Computed values

Nowotny chimney-ladder Rh17Ge22 was studied in r²SCAN, where its nearest neighbours (Rh–Ge) equals 2.40 Å.

UOIBr (space group Pc, #7) was studied in r²SCAN+rVV10, where its electron mass within layers equals 3.6 m_e, its electron density of states mass equals 4.4 m_e, its effective density of conduction states at 300 K equals 2.3e+20 per cm³, its distance to the next conduction band of its spin equals 0.08 eV, its distance to the conduction bottom of the other spin equals 0.85 eV and its hole mass equals 15 m_e.

UNa2O4 (space group Pccn, #56) was studied in r²SCAN, where its mean Bader charge (Na) equals 0.89 e, its mean Bader charge (U) equals 2.97 e and its mean Bader charge (O) equals -1.19 e.

Pt3Se4 (space group R-3m, #166) was studied in r²SCAN+rVV10, where its unscreened plasma energy of free electrons equals 3.91 eV, its least unscreened plasma energy over polarisations equals 2.52 eV, its plasmonic quality −ε1/ε2 at 633 nm equals 0.07, its sunlight absorbed by an opaque piece equals 41 %, its daylight through a 10 nm film equals 19 % and its mean interband ε2 from 800 to 2500 nm equals 31.

Within r²SCAN, Ti3FePd2Al3 (space group P-62m) is found to have a site moments (Ti) of 0.49 μB, a site moments (Fe) of -1.04 μB and a site moments (Pd) of 0.11 μB.

Within r²SCAN, Ga4InPt (space group P21/m, #11) is found to have an electrons per atom (filled shells, Pt 5d) of 8.9, a band centre from the Fermi level (filled shells, Pt 5d) of -4.29 eV, an electrons per atom (filled shells, In 5s) of 1.1, a band centre from the Fermi level (filled shells, In 5s) of -5.18 eV, an electrons per atom (filled shells, In 5p) of 1.7 and a band centre from the Fermi level (filled shells, In 5p) of -4.40 eV.

C12H14N6O (space group Cc, #9) was studied in r²SCAN+rVV10, where its volume equals 9.3 Å³/atom.

HTeO3 (space group Pna21, #33) was studied in HSE, where its computed band gap equals 3.96 eV.